Simulation summary

Within HSE06, SrZrO₃ (space group Pnma) (+2% (100) biaxial strain) (remark: doubtful) is found to have a hole mass (harmonic mean over directions) of 8.832 m_e. LiHg₂InSe₂S₂ (space group P-4) (-1% (001) biaxial strain) was studied in r2SCAN, where its hole mass (harmonic mean over directions) equals 0.335 m_e, its energy relative to the unstrained cell equals 0.821 meV/atom and its mean in-plane stress, positive in tension equals -0.470 GPa. C₅H₄N₂O₃Te₂ (space group P-1) was studied in r2SCAN+D3(BJ), where its hole mass (harmonic mean over directions) equals 2.238 m_e. Within r2SCAN+D3(BJ), C₁₀H₈Br₂Cl₂P₂Pt (space group P-1) (remark: doubtful) is found to have a hole mass (harmonic mean over directions) of 5.500 m_e.